4H-SiC, nearest-neighbor O_i–As_Si pair, ground-state configuration in each charge state | r²SCAN (remark: not checked against measurements) | P_min (q = -1, E_F at VBM), lowest principal value of the elastic dipole tensor P_ij (P > 0 for expansion): 13.9 eV | intermediate principal value of the force dipole tensor (elastic dipole, positive for dilation of the crystal) in the -1 charge state, E_F at the valence band top: 15.2 eV | largest eigenvalue of the defect force-dipole tensor at charge -1, with the Fermi level at the valence band edge (positive when the defect expands the lattice): 21.6 eV
C vacancy near the interface of SiO2 on 4H-SiC(11-20), 0.8 Å into the 4H-SiC from interface 2, at a site bonded to 1 O + 3 Si | TASK (remark: one site in one model; not converged with the cell's size; a charge may be bound only by the small cell; an unsure charge correction; the same calculation in HSE06 missed its lab check) | position of the -3/-4 charge transition level relative to the valence-band maximum of 4H-SiC: 2.87 eV
dimerized Ge(100) slab (2×1 reconstruction, one terminal H per dimer atom), band of the rock of CH3 bonded to Si (mixed with the antisymmetric Si-C stretch of CH3 bonded to Si; the 2nd highest in wavenumber of 3 such; 2 modes per cell) at the reacting site after the step Ge-H* + SiMe3(NMe2) → Ge-SiMe3* + HNMe2, simulation cell of 1.3 nm² | r2SCAN+rVV10 (remark: the product may have lower forms) | share of the assigned vibration in the band: 58 %
adsorbed Ti(HCl)(NH2)Cl3 on N/Ti-terminated TiN(100) | rev-vdW-DF2 | d_min(Ti–N), adsorbate Ti to surface N: 1.97 Å | d_min(Ti_ads-Ti_surf): 2.96 Å | d_min(Cl–Ti), adsorbate Cl to surface Ti: 2.51 Å | d_min(N–Ti), adsorbate N to surface Ti: 2.15 Å | d_max(Ti-Cl) within the adsorbate: 2.96 Å | d(Cl–H) in the adsorbate: 1.30 Å
Ruddlesden-Popper Sr2TiO4, (001) film at +0.5% biaxial strain, space group I4/mmm, the ideal Ruddlesden-Popper cell's axes a ≤ b, single domain at 0 K and fixed strain | r2SCAN+rVV10 with PBEsol's Born charges and ε∞ (remark: this method missed its lab check) | out-of-plane dielectric constant between fields of ±1 MV/cm: 18.6 | field-induced polarization perpendicular to the film at 1 MV/cm: 1.56 μC cm⁻² | out-of-plane energy storage density at 1 MV/cm: 0.79 J/cm³
gas-phase electron-impact dissociative ionization e + RhCl(OH) → Rh(OH)⁺ + Cl + 2e | PBE0-D3(BJ)//ωB97X-D3(BJ) (remark: not checked against measurements; a ground state's spin is unsure) | minimum energy thermochemically required for the reaction at 0 K: 11.86 eV
the reaction Ru(CH2CHCH2)2(cod)* + O* → Ru(CH2CHCH2)(CH2CHCH)(cod)* + OH* on Ru(0001), cod: 1,5-cyclooctadiene | harmonic transition-state theory on rev-vdW-DF2 (remark: this method missed its lab check on barriers; a lower path, on which other bonds change too, may exist) | log10 of the forward rate coefficient in s⁻¹ per surface site at 200 °C, for unit coverages of the reactants: 1.6 | log10 of the forward rate coefficient in s⁻¹ per surface site at 300 °C, for unit coverages of the reactants: 3.7 | log10 of the forward rate coefficient in s⁻¹ per surface site at 400 °C, for unit coverages of the reactants: 5.1 | base-10 logarithm of the per-site reverse rate constant in s⁻¹ at 300 °C and unit coverages: -14.5
SiF3I(ads) → SiF3(ads) + I(ads) on C54-TiSi2(131) (Si/Ti termination, a < b < c) | rev-vdW-DF2 | Si-I bond length in the transition state (breaking bond): 2.62 Å | ν_imag of the transition state (magnitude, slab frozen): 78 cm-1 | net Bader charge of the adsorbate at the transition state: -0.34 e | ZPVE correction to the forward barrier height: -0.03 eV
the reaction HCl* + O* → OH* + Cl* on Al/Sc-terminated Al3Sc(111) | harmonic transition-state theory on RPBE//rev-vdW-DF2 | log10 of the forward rate coefficient in s⁻¹ per surface site at 200 °C, for unit coverages of the reactants: 9.8 | log10 of the forward rate coefficient in s⁻¹ per surface site at 300 °C, for unit coverages of the reactants: 10.1 | log10 of the forward rate coefficient in s⁻¹ per surface site at 400 °C, for unit coverages of the reactants: 10.2 | base-10 logarithm of the per-site reverse rate constant in s⁻¹ at 300 °C and unit coverages: 7.0
antipolar Pbca Hf0.5Zr0.5O2 with a cation-site Si fraction of 6.25% and an uncompensated O-site vacancy fraction of 3.12%, no applied stress, one SQS realization with cell contents Hf15Zr15Si2O62 | r2SCAN+rVV10 | effective coordination of O atoms: 3.2 | mean interatomic distance from O to its bonded neighbors: 2.098 Å
aqueous reaction HF + H10Si5 (SMILES [SiH2]1[SiH2][SiH2][SiH2][SiH2]1) → SiH2F(SiH2SiH2SiH2SiH3), 1 mol dm⁻³ in pure water, undissociated forms, no explicit solvent | r2SCAN-D4/SMD//B3LYP-D4 (remark: checked against only a few measurements; the continuum hydrates HF too weakly) | ΔG_rxn at 25 °C: -79.7 kJ mol⁻¹
Si(110) surface with all other sites capped by H, band of the Si-H stretch of SiH bonded to Ge and two Si (one mode per cell) at the reacting site before the step SiH2Cl2(g) → SiH2Cl* + Cl* (at two bonded surface atoms (bare Ge and bare Ge)), simulation cell of 1.3 nm² | GGA-PBEsol (remark: not checked against measurements) | I_IR per cell (E ⊥ surface): 6.6 km/mol